Computed values

Q: What does r²SCAN+rVV10 give for the (110) stannite Cu$_2$ZnSiTe$_4$ surface (half a layer of Cu$_2$Te$_2$ termination above ZnSiTe$_2$, from the bulk band edges)?
A: The E$_{vac}$ − E$_{CBM}$ is 4.42 eV.

Q: What does hybrid DFT (HSE06) give for the (100) Cs$_4$PbO$_4$ surface (P2$_1$/c) (Cs termination above Cs and O, from the bulk band edges)?
A: The E$_{vac}$ − E$_{CBM}$ is 0.25 eV.

Task: estimate the DFT (r2SCAN) result for the (010) Al$_{10}$Ge$_2$O$_{19}$ surface (Cmc2$_1$) (AlO$_2$ termination above Al, from the bulk band edges).
Answer: E$_{vac}$ − E$_{CBM}$ 4.83 eV

Task: estimate the hybrid DFT (HSE06) result for the (100) ZrSi$_2$O$_6$ surface (C2/c) (2 O termination above Si and O, from the bulk band edges).
Answer: E$_{vac}$ − E$_{CBM}$ 2.85 eV

Q: What does hybrid DFT (HSE06) give for the (10-10) γ-Ba$_4$Ta$_2$O$_9$ surface (P6$_3$/m) (2 Ba (out of Ba$_2$Ta$_2$) termination above 2 O, O, O, 2 Ta (out of Ba$_2$Ta$_2$) and 2 O, from the bulk band edges)?
A: The E$_{vac}$ − E$_{CBM}$ is -0.77 eV.

Task: estimate the r²SCAN+rVV10 result for the (001) barium hexafluoroarsenate surface (P1) (F termination above F, F and As, from the bulk band edges).
Answer: E$_{vac}$ − E$_{CBM}$ 4.79 eV

Q: What does DFT (r2SCAN) give for the (101) surface of SrSc2O4 (Pnma) (ending in half a plane of O over Sc, from the bulk band edges)?
A: The E$_{vac}$ − E$_{CBM}$ is 2.19 eV.

Task: estimate the r²SCAN+rVV10 result for the (010) iodosyl trifluoride surface (P2$_1$2$_1$2$_1$) (F termination above F, I and O, from the bulk band edges).
Answer: E$_{vac}$ − E$_{CBM}$ 4.34 eV

Task: estimate the hybrid DFT (HSE06) result for the (21-30) surface of wurtzite BeTe (P63mc) (ending in BeTe over BeTe, from the bulk band edges).
Answer: E$_{vac}$ − E$_{CBM}$ 2.60 eV

Task: estimate the hybrid DFT (HSE06) result for the (102) TmBi$_2$O$_4$Br surface (P4/mmm) (O termination above O and Bi, from the bulk band edges) (remark: 4f levels left out).
Answer: E$_{vac}$ − E$_{CBM}$ 3.94 eV

Q: What does hybrid DFT (HSE06) give for the (10-11) surface of Ba2La3Si3O12F (P63/m) (ending in half a plane of O over half a plane of La, O, half a plane of O and Si, from the bulk band edges)?
A: The E$_{vac}$ − E$_{CBM}$ is -0.27 eV.

Task: estimate the hybrid DFT (HSE06) result for the (12-1) surface of BaMn(PO4)F2 (P21/c) (ending in O over O, BaOF, O (out of OF) and P, from the bulk band edges).
Answer: E$_{vac}$ − E$_{CBM}$ 4.50 eV

Q: What does DFT (r2SCAN) give for the (001) Rb$_2$KScF$_6$ surface (I4/m) (KScF$_4$ termination above F, from the bulk band edges)?
A: The E$_{vac}$ − E$_{CBM}$ is -0.06 eV.

Task: estimate the DFT (r2SCAN) result for the (012) monoclinic lanthanum tantalate surface (O termination above 2 O, from the bulk band edges).
Answer: E$_{vac}$ − E$_{CBM}$ 2.96 eV

Task: estimate the hybrid DFT (HSE06) result for the (210) surface of cubic RbNiF3 (Pm-3m) (ending in 0.5 F (out of RbF) over NiF1.5 (out of NiF2) and RbF, from the bulk band edges).
Answer: E$_{vac}$ − E$_{CBM}$ 2.27 eV

Task: estimate the hybrid DFT (HSE06) result for the (001) Sr$_4$Ti$_5$Si$_4$O$_{22}$ surface (C2/m) (2 O termination above Sr$_2$Si, from the bulk band edges).
Answer: E$_{vac}$ − E$_{CBM}$ 3.42 eV

Q: What does hybrid DFT (HSE06) give for the (10-10) K$_3$Ta$_3$O$_6$(BO$_3$)$_2$ surface (P-62m) (half a layer of O termination above K, from the bulk band edges)?
A: The E$_{vac}$ − E$_{CBM}$ is 3.81 eV.

Task: estimate the hybrid DFT (HSE06) result for the (130) LiWSbO$_6$ surface (Pbcn) (half a layer of O termination above half a layer of O and O, from the bulk band edges).
Answer: E$_{vac}$ − E$_{CBM}$ 5.23 eV

Q: What does hybrid DFT (HSE06) give for the (001) surface of Ti3Pt4Bi2Sb2 (I-42m) (ending in half a plane of TiBi2 over 2 Pt, from the bulk band edges)?
A: The E$_{vac}$ − E$_{CBM}$ is 3.45 eV.

Q: What does hybrid DFT (HSE06) give for the (010) surface of DyMoB4 (Pbam) (ending in B over B and Dy, from the bulk band edges) (remark: 4f levels left out)?
A: The E$_{vac}$ − E$_{CBM}$ is 4.12 eV.

Task: estimate the hybrid DFT (HSE06) result for the (011) AuP$_{10}$ surface (P-1) (P termination above 3 P, from the bulk band edges).
Answer: E$_{vac}$ − E$_{CBM}$ 3.73 eV

Task: estimate the DFT (r2SCAN) result for the (010) Cu$_2$HgSiSeS$_3$ surface (Cm) (Cu termination above S, from the bulk band edges).
Answer: E$_{vac}$ − E$_{CBM}$ 4.95 eV

Q: What does DFT (r2SCAN) give for the (110) surface of Bi2TeO6 (Cmce) (ending in O over Bi, from the bulk band edges)?
A: The E$_{vac}$ − E$_{CBM}$ is 5.06 eV.

Task: estimate the DFT (r2SCAN) result for the (010) surface of Y2Si2O7 (P21/m) (ending in half a plane of Y over 2 O, from the bulk band edges).
Answer: E$_{vac}$ − E$_{CBM}$ -0.48 eV